Simulation summary

Task: estimate the ωB97M-V/SMD//B3LYP-D4 with no outer waters result for aqueous [MoO3(C2H3O2)2(H2O)]²⁻ (distorted octahedral, singlet, ligand bound by 2 carboxyl O; ligand, in any protonation state: acetate).
Answer: Wiberg index of the molybdenum–carboxyl oxygen bond 0.26, lowest Wiberg bond index (WBI) among the molybdenum–oxo bonds 1.50, highest Mo–oxo Wiberg bond order 1.51 and molybdenum–water Wiberg bond order (WBO) 0.22

Task: estimate the ωB97M-V/SMD//B3LYP-D4 with no outer waters result for [MoO2(C4H5O6)(OH)(H2O)] (solvent: water) (distorted octahedral, singlet, ligand bound by 1 alcohol OH and 1 carboxyl O, protonated at alcohol O, carboxyl O and coordinated alcohol O; ligand, in any protonation state: L-tartrate).
Answer: Wiberg index of the molybdenum–carboxyl oxygen bond 0.48, Wiberg bond order from Mo to the ligand's alcohol OH 0.17, lowest Wiberg bond index (WBI) among the molybdenum–oxo bonds 1.76, highest Mo–oxo Wiberg bond order 1.77, Wiberg bond order of the Mo–hydroxide bond 0.81 and molybdenum–water Wiberg bond order (WBO) 0.19

Task: estimate the ωB97M-V/SMD//B3LYP-D4 with no outer waters result for aqueous [MoO3(C6H4NO2)(OH)]²⁻ (distorted octahedral, singlet, ligand bound by 1 carboxyl O and 1 ring N; ligand, in any protonation state: picolinate).
Answer: Wiberg index of the molybdenum–carboxyl oxygen bond 0.24, WBI between Mo and the donor N atom in the ligand ring 0.20, lowest Wiberg bond index (WBI) among the molybdenum–oxo bonds 1.41, highest Mo–oxo Wiberg bond order 1.48 and Wiberg bond order of the Mo–hydroxide bond 0.47

Task: estimate the ωB97M-V/SMD//B3LYP-D4 with no outer waters result for [MoO2(C2H4NO2)(OH)(H2O)] (solvent: water) (distorted octahedral, singlet, ligand bound by 1 amine N and 1 carboxyl O; ligand, in any protonation state: glycinate).
Answer: Wiberg index of the molybdenum–carboxyl oxygen bond 0.48, Mo–N(amine) Wiberg bond index 0.27, lowest Wiberg bond index (WBI) among the molybdenum–oxo bonds 1.70, highest Mo–oxo Wiberg bond order 1.77, Wiberg bond order of the Mo–hydroxide bond 0.80 and molybdenum–water Wiberg bond order (WBO) 0.16